Computed values

| Compound | Symmetry | Case | Functional | Remark | Result |
|---|---|---|---|---|---|
| Si(100)-(2×1), with one F on each dimer atom | - | etch step (*Ge)SiF3 → *GeF + SiF2(g) (SiF2 leaving; once the site has reacted with 2 F2; Ge in place of two of the site's Si neighbours), 1.18 nm² cell | rev-vdW-DF2//r²SCAN+rVV10 | r2SCAN+rVV10 missed its lab check on desorption; other bonds change too | reaction energy (to the separated products) 2.89 eV |
| zinc-blende AlAs | F-43m | interstitial Co | r²SCAN with HSE06 band edges | a lower state may be missing; a charge may not be stable | zero phonon line (hole capture at charge 0) 1.83 eV; relaxation energy (hole capture at charge 0) 0.62 eV; emission width at 300 K (hole capture at charge 0) 0.44 eV |
| antipolar orthorhombic (Pbca) HfO2 with Si on 6.25% of the cation sites, with the dopants filling adjacent cation planes in turn, normal to the polar phase's c axis | - | fully relaxed Hf30Si2O64 supercell | HSE06 on r²SCAN+rVV10 geometries | not checked against measurements | theoretical band gap (counting any defect levels) 5.82 eV |
| additional N atom in a-Ti37Al27C36 | - | in one cell, at the most stable site, with nearby atoms Al 1.95, Ti 2.04, Ti 2.07, Ti 2.16, Ti 2.23, Ti 2.50 Å away, without zero-point energy | PBEsol on rescaled r²SCAN geometries | not checked against measurements; the glass itself settled at a site, which makes this unsure; a learned potential made the glass | solution energy at the most stable site (per atom, from N2 gas) -2.55 eV |